{"compound": "zinc blende SiC", "system": "In-for-C substitution", "method": "r2SCAN with HSE06 band edges", "remark": "this method missed its lab check", "ε(2+/1+) − E_v [eV]": 1.32, "E_c − ε(2+/1+) [eV]": 0.91, "ε(1+/0) − E_v [eV]": 1.75, "E_c − ε(1+/0) [eV]": 0.48}
{"compound": "Pb2ZrTiO6", "space_group": "R3m", "system": "Mo-for-Pb substitution, lattice site of multiplicity 3 and Wyckoff letter a, bonded to 9 O, bond lengths averaging 2.77 Å", "method": "G0W0 from r2SCAN + r2SCAN relaxation energies", "remark": "a lower state may be missing; less sure for a partly filled d or f shell; the host's gap is unsure; not converged with the cell's size; not checked against measurements", "ε(4+/3+) − E_v [eV]": 1.81}
{"compound": "galena (PbS)", "space_group": "Fm-3m", "system": "interstitial Ta atom", "method": "DD-RSH-CAM + a hydrogenic model with r2SCAN's band mass", "remark": "a lower state may be missing; spin-orbit coupling matters here, and is left out; less sure for a partly filled d or f shell; this method missed its lab check", "ε(4+/3+) − E_v [eV]": 0.57, "E_c − ε(4+/3+) [eV]": 0.02, "ε(3+/2+) − E_v [eV]": 0.59, "E_c − ε(3+/2+) [eV]": 0.00, "ε(2+/1+) − E_v [eV]": 0.59, "E_c − ε(2+/1+) [eV]": 0.00}
{"compound": "C", "space_group": "Fd-3m", "system": "Bi on C's site", "method": "DFT-HSE06", "remark": "spin-orbit coupling matters here, and is left out; not converged with the cell's size; the host's gap may be too narrow; this method missed its lab check", "ε(1+/0) − E_v [eV]": 4.57, "E_c − ε(1+/0) [eV]": 0.73}
{"compound": "zinc blende AlP", "system": "interstitial Cl atom", "method": "r2SCAN with HSE06 band edges", "remark": "a lower state may be missing", "ε(1+/1-) − E_v [eV]": 1.55, "E_c − ε(1+/1-) [eV]": 0.73}
{"compound": "α-quartz SiO2", "space_group": "P3221", "system": "Mg on Si's site, net spin 1 μB at charge +1 and 0 μB at charge 0", "method": "DD-r2SCAN", "remark": "it has rearranged away from the named sites; the same atoms are lower as another defect", "ε(1+/0) − E_v [eV]": 2.99, "E_c − ε(1+/0) [eV]": 7.59}
{"compound": "monoclinic HfO2", "space_group": "P21/c", "system": "H–N complex (H_{i}–N_{i}), total magnetic moment 1 μB for q = +1 and 0 μB for q = 0, metastable configuration at q = +1", "method": "DD-r2SCAN", "remark": "one charge is never the lowest (negative U)", "ε(1+/0) − E_v [eV]": 1.84, "E_c − ε(1+/0) [eV]": 4.74}
{"compound": "corundum (Al2O3)", "system": "Ir-for-Al substitution, net spin moment: 2 μB for charge +2, 1 μB for charge +1", "method": "DFT-r2SCAN", "remark": "this method missed its lab check", "ε(2+/1+) − E_v [eV]": 0.59, "E_c − ε(2+/1+) [eV]": 6.56}
{"compound": "2H-MoSe2", "space_group": "P63/mmc", "system": "La on Mo's site", "method": "DD-RSH-CAM", "remark": "the carriers may be the host's own; less sure for a partly filled d or f shell; this method missed its lab check", "ε(1-/2-) − E_v [eV]": 0.77, "E_c − ε(1-/2-) [eV]": 0.62}
{"compound": "beta-Ga2O3", "system": "Mo-for-Ga substitution, 4i lattice site, nearest-neighbour shell of 4 O atoms, mean separation 1.85 Å", "method": "G0W0 from r2SCAN + r2SCAN relaxation energies", "remark": "less sure for a partly filled d or f shell; an unsure finite-size correction; the host's gap may be too narrow; not converged with the cell's size; not checked against measurements", "ε(3+/2+) − E_v [eV]": 1.88}
{"compound": "rhombohedral GeTe", "system": "F-for-Te substitution", "method": "DD-RSH-CAM", "remark": "spin-orbit coupling matters here, and is left out; a charge may not be stable; this method missed its lab check", "ε(1+/1-) − E_v [eV]": 0.45, "E_c − ε(1+/1-) [eV]": 0.09}
{"compound": "InAl7N8", "space_group": "Cm", "system": "Cr on In's site, an ordered alloy", "method": "DFT-HSE06", "remark": "less sure for a partly filled d or f shell; the host's gap may be too narrow; this method missed its lab check", "ε(1+/0) − E_v [eV]": 2.52, "E_c − ε(1+/0) [eV]": 2.03, "ε(0/1-) − E_v [eV]": 3.55, "E_c − ε(0/1-) [eV]": 1.00}
{"compound": "monolayer puckered GeS (free-standing) containing S_Ge", "method": "rev-vdW-DF2", "remark": "the same atoms are lower as another defect; an unsure charge correction; such values missed their lab check", "ε(0/2-) − E_v [eV]": 1.11, "E_c − ε(0/2-) [eV]": 0.54, "ε(0/-2) − E_vac [eV]": -4.04}
{"compound": "substrate-free 1L 2H-WS2 with one Fe adatom", "method": "r2SCAN+rVV10 with spin–orbit coupling", "remark": "such values missed their lab check", "ε(1+/0) − E_v [eV]": 0.79, "E_c − ε(1+/0) [eV]": 0.92, "ε(+1/0) − E_vac [eV]": -4.93}
{"compound": "tausonite (SrTiO3)", "system": "interstitial As atom", "method": "DD-RSH-CAM", "remark": "a lower state may be missing; this method missed its lab check", "ε(3+/1-) − E_v [eV]": 3.69, "E_c − ε(3+/1-) [eV]": 0.58}
{"compound": "ZrO2", "space_group": "Pca21", "system": "Sb on Zr's site", "method": "DFT-HSE06", "remark": "the host's gap may be too narrow; this method missed its lab check", "ε(1+/1-) − E_v [eV]": 3.23, "E_c − ε(1+/1-) [eV]": 2.30}